DFT results

| Formula | Symmetry | System | Method | Result |
|---|---|---|---|---|
| ordered ZnSn₀.₅Ge₀.₅P₂ | I-4 | - | r2SCAN+rVV10 | net moment 0.00 μB/atom |
| Ba₂Cu₂HfSe₅ | C2/m | - | r2SCAN | net moment 0.00 μB/atom |
| AlO₄SmSr | I4mm | - | r2SCAN+rVV10 | electrons' distance to the next band at their edge 1.75 eV; holes' least distance to the next band, among the states near their edge 0.05 eV; hole mass in the lightest direction 0.91 mₑ; hole mass in the heaviest direction 39.97 mₑ; distance from the holes' edge to the other spin's 0.00 eV; holes' distance to the next band at their edge 0.13 eV |
| CaCd₃Mg₁₂Te₁₆ | I-43m | - | HSEsol | net moment 0.00 μB/atom |
| SrZrTeO6 | P312 | - | r2SCAN+rVV10 | volume 14.7 Å³/atom |
| 3R-MoSe₂ | - | N at the Se position (N_Se) | the study of a defect (r2SCAN+rVV10, against HSE06's band edges) | defect's formation energy in mid-gap, under the growth that favours it 1.16 eV; defect's formation energy in mid-gap on its cheapest site, under the growth that favours it 1.16 eV |
| palmierite-type Ba3Nb2O8 | R-3m | atoms: as cut | G0W0 from r2SCAN | theoretical band gap by G0W0 6.71 eV |
| Cu₂Ga₂Y | P4/nmm | - | r2SCAN | energy of formation -0.49 eV/atom |